Ti$_2$NbC$_2$N (I4mm) was studied in HSE06, where its N(E) within ~0.2 eV of E$_F$ equals 0.278 states/eV per atom.

A (0 1 0)-oriented surface of Sn$_5$BiSe$_6$ (C2/m) (12.4 Å film) was studied in HSE06, where its N(E) within ~0.2 eV of E$_F$ equals 0.251 states/eV per atom.

A (0 0 1)-oriented surface of Fe$_2$IrRh$_6$ (C2/m) (12.9 Å film) was studied in BEEF-vdW, where its N(E) within ~0.2 eV of E$_F$ equals 1.405 states/eV per atom, its near-E$_F$ spin polarization equals 10.87 % and its largest local magnetic moment (spin contribution) equals 2.957 Bohr magnetons.

The (110) surface of ZrNi5Al4 (P4/mmm) (4.1 Å film) was studied in LDA (remark: doubtful), where its N(E) within ~0.2 eV of E$_F$ equals 0.663 states/eV per atom.

Within r²SCAN, the (100) surface of Ti5Te (Cmmm) (8.1 Å film) is found to have a N(E) within ~0.2 eV of E$_F$ of 1.389 states/eV per atom.

BaSr$_2$Zn (P4mm) was studied in r2SCAN+SOC, where its N(E) within ~0.2 eV of E$_F$ equals 1.042 states/eV per atom.

Within HSE06, a (0001)-oriented surface of Rh$_4$NiSi$_2$ (R-3m) (13.1 Å film) is found to have a N(E) within ~0.2 eV of E$_F$ of 0.293 states/eV per atom, a near-E$_F$ spin polarization of 12.53 % and a largest local magnetic moment (spin contribution) of 1.300 Bohr magnetons.

A (0 0 1)-oriented surface of TiVGe (I4/mmm) (13.8 Å film) was studied in HSE06, where its N(E) within ~0.2 eV of E$_F$ equals 0.363 states/eV per atom.